Simulation summary

- α-cristobalite SiO2(101) with 4.9 Si-CH3 per nm², etch step (*O)3Si(CH3) + H2O(g) → (*O)3Si(OH) + CH4(g) (H2O replacing CH3), 1.63 nm² cell: r2SCAN+rVV10 (remark: charges from the smooth valence density) Bader charge of the reacting Si atom at the transition state 3.19 e, Bader charge of the reacting C atom at the transition state -0.62 e, Bader charge of the reacting O atom at the transition state -1.38 e, Bader charge of the reacting H atom at the transition state 0.43 e
- aqueous reaction with reactants CH3C(O)OOH and GeH(OH)(GeH3)2 and products CH3COOH and GeH(OH)(GeH3)(OGeH3), undissociated molecules at 1 mol/L in pure water, no explicit solvent: PBE0-D3(BJ)/SMD//B3LYP-D4 (remark: checked against only a few measurements) Gibbs energy of reaction at 25 °C -351.6 kJ/mol
- Ti-substituted Pca2₁ ZrO2, 6.25% of cation sites, (111) film at -1% biaxial strain, one quasi-random Zr30Ti2O64 cell, single domain, axis 1 the long one and 3 along the polarization as counted from fluorite: r2SCAN+rVV10 clamped-ion piezoelectric constant e33 0.67 C/m², internal-strain part of the piezoelectric constant e33 -2.74 C/m², clamped-ion elastic constant C33 433 GPa
- Ga-doped monoclinic Hf0.5Zr0.5O2 (P21/c) with Ga on 6.25% of cation sites and charge-compensating vacancies on 1.56% of O sites, clamped to the polar phase's (001) plane at -3% biaxial strain, in its own lowest orientation, one quasi-random Hf15Zr15Ga2O63 cell: r2SCAN (remark: not checked against measurements) energy relative to the polar Pca21 film -46.2 meV per formula unit
- HfCl4/h-BN (freestanding monolayer), coverage 0.74 per nm², intact: CCSD(T)-corrected RPA+rSE//r2SCAN+rVV10 (remark: not checked against measurements) adsorption energy (negative if bound) -0.39 eV
- rutile SnO2, silicon-on-tin substitution, neutral, 1e20 defects/cm³, averaged over directions: r2SCAN + T-matrix and Boltzmann transport (remark: this method missed its lab check) reduction of the lattice thermal conductivity at 300 K 19 %, added thermal resistivity at 300 K 4.9 m K/kW
- (33-64) twin boundary in TaN with the WC structure: PBEsol (remark: not checked against measurements; a lower structure may exist; the cut leaves faces that lie above the crystal's plain ones) work of separation 4.43 J/m²
- 3C-SiC (F-43m) with Ga on 0.926% of the C sites (4.5×10²⁰ cm⁻³), periodic array of neutral dopants, at the undoped r2SCAN lattice, no spin-orbit coupling: TASK on r2SCAN geometries (remark: not checked against measurements) calculated change in the band gap on doping (between the host-like band edges) 0.083 eV
- bare Mo(110), ordered monolayer of the phosphonic acid C6H7O3P (R-PO(OH)2 → RPO3H* + ½ H2, R = phenyl): BEEF-vdW on rev-vdW-DF2 geometries (remark: not checked against measurements; a small difference, which magnifies errors) reaction energy per added molecule (on going from 3.58 to 4.09 per nm², negative if favourable) -3.1 eV, reaction energy per added molecule (on going from 4.09 to 4.77 per nm², negative if favourable) -2.4 eV
- amorphous multicomponent oxide with In, Ga and Zn cations in a mole ratio of 2:1:2, O atom (bonded to 3 In and 1 Zn at 2.04 to 2.40 Å), defect-free, quenched sample 4: r2SCAN (remark: such values missed their lab check; a learned potential made the glass; the sign means little, as η is near 1) quadrupole coupling C_Q of ¹⁷O -3.32 MHz, field-gradient asymmetry η 0.91
- interstitial H near the Si(001)/Si4O5N2 interface, 2.5 Å into the Si from interface 2, bonded to 2 Si at charge +1, bonded to 1 Si at charge -1, Fermi level at the VBM of Si, against H2 molecules: HSE06 (remark: one site in one model; its depth differs with its charge; not checked against measurements) formation energy (charge +1) 0.53 eV, formation energy (charge -1) 1.97 eV
- Al-substituted rutile TiO2 (16-f.u. supercell, 2 Al_Ti, 1 oxygen vacancy), lowest arrangement found, (001) film at 0% biaxial strain, space group Fmm2, the ideal rutile cell's axes a ≤ b, single domain at 0 K and fixed strain: LDA (remark: the same calculation in r2SCAN+rVV10 missed its lab check; functionals disagree over twofold along one direction; functionals disagree on whether it's polar; the cell is polar, so this may be a frozen ferroelectric's response; undoped rutile TiO2 comes out much too soft) mean static permittivity 199, static permittivity normal to the film 435, static permittivity along a 81.3, static permittivity along b 81.3, static permittivity along c 435
- vapor-phase elimination of atomic S from MoS3 to give MoS2: B2GP-PLYP-D3(BJ)//ωB97X-D3(BJ) (remark: not checked against measurements; spin-contaminated) bond dissociation energy at 0 K 4.79 eV
- the reaction CH3CH(CH3)CH3* → CH3CH(CH2)CH3* + H* on Al/Sc-terminated Al3Sc(111): harmonic transition-state theory on RPBE//rev-vdW-DF2 (remark: the reactant is unbound in this method, so this means little) log10 of the forward rate constant in s⁻¹ (200 °C) -3.8, log10 of the forward rate constant in s⁻¹ (300 °C) -1.0, log10 of the forward rate constant in s⁻¹ (400 °C) 0.9
- gaseous SbH⁻, doublet, anion of: antimony monohydride: ωB97X-D3(BJ) zero-point energy 0.115 eV, harmonic wavenumber 1861 cm-1
- gaseous tBuCHO, name: 2,2-dimethylpropanal: ωB97X-D3(BJ) least positive Hirshfeld charge on one CH3 group 0.02 e, most positive Hirshfeld charge on one CH3 group 0.03 e, Hirshfeld charge on the C atom that bears no H -0.02 e, Hirshfeld charge on the CH group 0.18 e, Hirshfeld charge on the O atom -0.24 e
- gaseous MoCl(CO), name: carbonylchloromolybdenum: PBE0-D3(BJ)//ωB97X-D3(BJ) (remark: not checked against measurements; an electronic state is unsure) vertical electron affinity 1.14 eV
- an O vacancy in amorphous In2O3, 180-atom sample no. 7, Fermi level at the conduction band minimum, against ½O2: r2SCAN (remark: a learned potential made the glass; not checked against measurements; corrected for the glass's own relaxation) lowest formation energy plus long-range migration barrier (charge +2) 2.51 eV
- La on Ti's site in a stack of monoclinic HfO2(001) between Ti3AlC(001) electrodes, in the electrode's outer plane at interface 1, at a site bonded to 4 Al + 1 C + 1 O, 7.5×10¹³ per cm²: HSE06 (remark: one site in one model; run without spin) Bader charge of the La atom 1.22 e
- OH⁻ formation from gaseous RhCl(OH) by electron-induced ion-pair dissociation, leaving RhCl⁺: ωB97M-V//ωB97X-D3(BJ) (remark: not checked against measurements) thermochemical threshold energy at 0 K 10.23 eV
- 3C-SiC (F-43m), chlorine-on-carbon substitution, charge +1, no free-carrier scattering, 1e20 defects/cm³: PBEsol (partly with r2SCAN force constants) + T-matrix and Boltzmann transport (remark: the same calculation in r2SCAN missed its lab check on dopants that give free carriers; the defect's scattering is probably a little low; may not be converged in the phonon mesh; from a small supercell, whose images affect the defect strongly) lattice thermal conductivity at 200 K 338 W/(m K), lattice thermal conductivity at 400 K 167 W/(m K), lattice thermal conductivity at 600 K 116 W/(m K)
- beta-Si3N4, silicon-on-nitrogen antisite next to a nitrogen-site vacancy, on the N site with 3 Si neighbours at a mean 1.74 Å and the N site with 3 Si neighbours at a mean 1.74 Å, net spin 0 μB at charge 0 and 1 μB at charge -1, in a metastable form at charge 0: HISS (remark: one charge is never the lowest (negative U); this method missed its lab check) transition level above valence band (0/-1) 3.45 eV, transition level below conduction band (0/-1) 3.18 eV
- monoclinic HfO2 (P21/c) with uncompensated O vacancies on 3.12% of O sites, clamped to the polar phase's (001) plane at 0% biaxial strain, in its own lowest orientation, Hf32O62 cell: PBEsol (remark: not checked against measurements) shortest edge of the pseudocubic cell 5.014 Å, middle edge of the pseudocubic cell 5.227 Å, longest edge of the pseudocubic cell 5.245 Å
- gaseous Co(C2H4)2⁻, triplet, anion of: bis(ethylene)cobalt: PBE0-D3(BJ)//ωB97X-D3(BJ) (remark: the singlet is spin-contaminated, so the true gap is probably about twice this) electronic energy of the singlet relative to the triplet 0.32 eV
- amorphous HfO2 with 6.7 OH/nm², reaction [C6H6N]* + Hf(MeCp)2Me(OMe) → Me* + [C6H6N]Hf(MeCp)2(OMe) (Hf(MeCp)2Me(OMe) = methoxo(methyl)bis(methylcyclopentadienyl)hafnium) at a full inhibitor layer of aniline (bound by aniline + OH* → C6H6N* + H2O; 4.2 per nm²), 1.19 nm² cell: optB88-vdW//r2SCAN+rVV10 (remark: not checked against measurements; a higher saddle may lie on the way; from a constrained structure, not a true saddle; one patch of a glass that a learned potential made) transition-state energy (relative to the separated reactants) 1.55 eV, activation barrier (from the adsorbed state) 2.56 eV
- monocation [Cr(SO4)(H2O)5]⁺ in water solution, octahedral, quartet, ligand bound by 1 sulfuryl O; ligand, in any protonation state: sulfate: B3LYP-D4/C-PCM with no outer waters bond length from Cr to the ligand's sulfuryl O 1.924 Å, shortest bond length from Cr to water 1.996 Å, longest bond length from Cr to water 2.026 Å
- the Σ33 (225)[1-10] symmetric tilt grain boundary in fcc Al: PBEsol (remark: not checked against measurements; a lower structure may exist; the work of separation may be too high; may not be converged; the cut leaves faces that lie above the crystal's plain ones; may depend on the cell's size) work of separation 1.98 J/m²
- amorphous indium gallium oxide with an atomic In:Ga ratio of 3:1, O atom (bonded to 1 In and 2 Ga; 2.74 Å from the defect) at interstitial H (charge -1; as a hydroxyl; nearest metals In at 2.6 Å, Ga at 2.8 Å, Ga at 2.8 Å, In at 2.9 Å and Ga at 3.0 Å): r2SCAN (remark: not checked against measurements; a learned potential made the glass; it may ionize in a larger cell; metals trap two of the electrons, and in HSE06 such forms are almost never as stable as charge +1; without the cell's charged background, about 0.2 eV higher per unit of positive charge; with the core hole its sign may differ) initial-state O 1s binding-energy shift (relative to its element's mean in the defect-free film) 0.39 eV, initial-state O 1s binding-energy shift (relative to the same atom without the defect) -0.03 eV
- gas-phase electron-impact dissociative ionization SOF3 + e⁻ → F⁺ + SOF2 + 2e⁻: CCSD(T)//ωB97X-D3(BJ) (remark: not checked against measurements) thermochemical threshold energy at 0 K 18.16 eV
- reaction Ru(OH)* + H* → Ru* + H2O* on Ru/Si-terminated CsCl-type RuSi(110): r2SCAN+rVV10//rev-vdW-DF2 (remark: this method puts whole depositions too far uphill) reaction energy (each species adsorbed separately) 0.40 eV
- β-Ga2O3, interstitial nitrogen atom, net spin 1 μB at charge +4 and 0 μB at charge +3: HISS (remark: the same atoms are lower as another defect) mass-weighted displacement ΔQ between the charge states (+4/+3) 2.93 amu^½ Å, largest displacement of an atom between the charge states (+4/+3) 0.21 Å
- dual cation-doped m-ZrO2 (P21/c) with La on 6.25% and Ce on 3.12% of cation sites and charge-compensating vacancies on 1.56% of O sites, stress-free, one quasi-random Zr29La2CeO63 cell: r2SCAN+rVV10 mean Born effective charge of La 4.31 e, mean Born effective charge of Zr 5.30 e, mean Born effective charge of Ce 5.50 e, mean Born effective charge of O -2.66 e